| Crystal | Case | Method | Remark | Result |
|---|---|---|---|---|
| near-interface O vacancy in HfO2/Si(001) | 6.5 Å into the amorphous HfO2 from interface 1, the upper (001) face of Si against HfO2, total charge +1, reaction: H in the O vacancy → the vacancy + H on a nearby anion | DFT-r2SCAN | one path at one site in one model; only H's modes are counted; not checked against measurements | ΔZPE of the forward barrier for H -0.059 eV; ΔZPE of the forward barrier for D -0.041 eV; ZPE correction to the reverse activation energy (H) -0.125 eV; change in reverse barrier height due to zero-point energy, D case -0.089 eV; ΔE_ZPE (reaction, H) 0.067 eV; reaction ZPE change, products minus reactants, with D 0.047 eV |
| reaction Ru(Me-amd)2(CO)2* + H* → Ru(Me-amd)(CO)2* + HMe-amd* on Ru(0001) | HMe-amd: N,N'-dimethylacetamidine, Me-amd: N,N'-dimethylacetamidinate | rev-vdW-DF2 | the saddle is only one stage's, and another may be higher; the barrier may be far too high, as the path may not begin at the reactant's lowest pose; DFT didn't follow the whole path | change in forward activation energy on including zero-point energy -0.15 eV |
| Si DB backed by three C atoms near the 4H-SiC(0001)/Al2O3 interface | 0.9 Å into the 4H-SiC from interface 1, the Si face, (0001), of 4H-SiC against Al2O3, total charge 0, reaction: Si-H + H′2 → Si-H′ + HH′ | DFT-r2SCAN | one path at one site in one model; only H's modes are counted; the same calculation in HSE06 missed its lab check | ΔZPE of the forward barrier for H -0.095 eV; ΔZPE of the forward barrier for D -0.067 eV; ZPE correction to the reverse activation energy (H) -0.104 eV; change in reverse barrier height due to zero-point energy, D case -0.074 eV; ΔE_ZPE (reaction, H) 0.009 eV; reaction ZPE change, products minus reactants, with D 0.006 eV |
| interface model 2 of SiO2 on Si(001) | Si dangling bond (backed by three Si, a model of the Pb1 centre) near the interface, 1.1 Å into the Si from interface 2, total charge 0, reaction: Si• + H2O → Si-OH + H | DFT-r2SCAN | one path at one site in one model; the released atom ends up bonded, not free; only H's modes are counted; not checked against measurements | ΔZPE of the forward barrier for H -0.206 eV; ΔZPE of the forward barrier for D -0.145 eV; ZPE correction to the reverse activation energy (H) -0.067 eV; change in reverse barrier height due to zero-point energy, D case -0.047 eV; ΔE_ZPE (reaction, H) -0.138 eV; reaction ZPE change, products minus reactants, with D -0.098 eV |